With MACE-MPA-0 (machine-learned potential), we obtain for a HfTiN2(110) slab (No. 123) (6.5 Å thick film) a surface formation energy of 1.3 J/m2.
Calculations on a hexagonal TaSi2(0001) slab (6.6 Å thick film) with vdW-DF2 (remark: doubtful: it includes the strain energy of another functional's geometry) yield a surface formation energy of 1.9 J/m2.
Calculations on an orthorhombic ZnSiN2(010) slab (No. 33) (9.4 Å thick film) with PBE+D3(BJ) (remark: doubtful: it includes the strain energy of another functional's geometry) yield a surface formation energy of 2.4 J/m2.
Calculations on a NiPt(100) slab (No. 12) (4.4 Å thick film) with DFT-PBE yield a surface formation energy of 1.7 J/m2.
With DFT-PBEsol, we obtain for a half-Heusler MgCuBi(110) slab (9.0 Å thick film) a surface formation energy of 0.7 J/m2.
With DFT-PBE, we obtain for the (010) surface of ScInN2 (Cmmm) (18.3 Å film) a surface formation energy of 0.9 J/m2.
With LDA (VWN), we obtain for a PtNiAl2(110) slab (No. 47) (10.6 Å thick film) (remark: doubtful: it includes the strain energy of another functional's geometry) a surface formation energy of 1.6 J/m2.
With PET-OMAD-S (machine-learned potential), we obtain for a Ta2NbSi6(001) slab (No. 21) (13.1 Å thick film) a surface formation energy of 2.3 J/m2.
Calculations on a MgHgS2(11-20) slab (No. 160) (8.1 Å thick film) with PET-MAD-S 1.6 (machine-learned potential) yield a surface formation energy of 0.4 J/m2.
Calculations on the (100) surface of WP2 (C2/m) (3.7 Å film) with PW91 (remark: doubtful: it includes the strain energy of another functional's geometry) yield a surface formation energy of 1.6 J/m2.
With DFT (LDA), we obtain for a thortveitite-type Y2Si2O7(110) slab (10.7 Å thick film) (remark: doubtful: it includes the strain energy of another functional's geometry) a surface formation energy of 1.4 J/m2.
Calculations on the (010) surface of ZrTiGe2 (Amm2) (5.8 Å film) with DFT-PBE yield a surface formation energy of 1.5 J/m2.
Calculations on a TaNb3(110) slab (No. 225) (9.4 Å thick film) with DFT-PBE yield a surface formation energy of 2.1 J/m2.
With PET-OMAD-S (machine-learned potential), we obtain for a Ru2GeSi(001) slab (No. 4) (14.3 Å thick film) a surface formation energy of 2.4 J/m2.
Calculations on the (100) surface of alpha-CuV2O6 (P-1) (6.7 Å film) with r²SCAN+D3(BJ) (remark: doubtful: it includes the strain energy of another functional's geometry) yield a surface formation energy of 0.8 J/m2.
Calculations on the (10-11) surface of AuAg2 (P-3m1) (12.0 Å film) with revPBE (remark: doubtful: it includes the strain energy of another functional's geometry) yield a surface formation energy of 0.6 J/m2.
With PET-MAD-S 1.6+D3(BJ) (machine-learned potential), we obtain for a T2-MgAl2C2(10-11) slab (10.5 Å thick film) a surface formation energy of 1.8 J/m2.
Calculations on the (100) surface of Co2CSe (Pmn21) (8.3 Å film) with SCAN (remark: doubtful: it includes the strain energy of another functional's geometry) yield a surface formation energy of 0.5 J/m2.
Calculations on a ZnO(100) slab (No. 136) (11.0 Å thick film) with DFT-PBE (remark: doubtful: it includes the strain energy of another functional's geometry) yield a surface formation energy of 0.6 J/m2.
With revPBE, we obtain for a bcc Mo(110) slab (4.4 Å thick film) (remark: doubtful: it includes the strain energy of another functional's geometry) a surface formation energy of 2.6 J/m2. Experiment gives Mo (Im-3m) a mean surface energy of 1.96 J/m² (at melting point).
With DFT-PBE, we obtain for a cubic ZnTe(110) slab (10.9 Å thick film) a surface formation energy of 0.3 J/m2. Experimentally, it has a surface energy of 0.56 J/m² ((110) face, fracture energy, fracture experiments).
Calculations on a Ga3AsSb2(010) slab (No. 44) (6.4 Å thick film) with MACE-MPA-0 (machine-learned potential) yield a surface formation energy of 0.4 J/m2.
Calculations on a TaWC(11-20) slab (No. 156) (7.7 Å thick film) with DFT-PBEsol yield a surface formation energy of 3.8 J/m2.
With LDA+U, we obtain for the (010) surface of GdYGe2 (Amm2) (4.3 Å film) (remark: doubtful: it includes the strain energy of another functional's geometry) a surface formation energy of 1.9 J/m2.
Calculations on the (110) surface of B2 NiMn (Pm-3m) (10.3 Å film) with vdW-DF-cx yield a surface formation energy of 2.5 J/m2.
With PET-MAD-S 1.6 (machine-learned potential), we obtain for the (100) surface of HfTiO4 (C2/m) (5.0 Å film) a surface formation energy of 1.2 J/m2.
With DFT (LDA), we obtain for a BaPb3(0001) slab (No. 166) (22.6 Å thick film) a surface formation energy of 0.5 J/m2.
With DFT-PBE, we obtain for a HfSnO4(101) slab (No. 141) (9.7 Å thick film) a surface formation energy of 0.9 J/m2.
With DFT-PBE, we obtain for a FeCoN(100) slab (No. 31) (5.6 Å thick film) a surface formation energy of 1.6 J/m2.
With DFT-PBE, we obtain for an In3PAs2(11-20) slab (No. 156) (6.5 Å thick film) a surface formation energy of 0.5 J/m2.
With DFT-PBE, we obtain for the (100) surface of Ta2VC3 (Immm) (9.2 Å film) (remark: doubtful: it includes the strain energy of another functional's geometry) a surface formation energy of 3.3 J/m2.
Calculations on a PtCu2(001) slab (No. 139) (14.7 Å thick film) with DFT-PBEsol yield a surface formation energy of 1.9 J/m2.